First-principles data

Q: What does r2SCAN+rVV10 give for an isolated sheet of GeSe3Sn [P-31m, trigonal] (1 layer thick)?
A: The cleavage energy Ecl is 0.31 J/m².

Q: What does vdW-DF-C09 give for Ta on the vanadium site in NbO5V [Pnma, orthorhombic] (1 in every 4 substituted)?
A: The theoretical widest DOS gap near the Fermi level EF is 1.954 eV and the theoretical electronic gap between occupied and empty levels is 1.954 eV.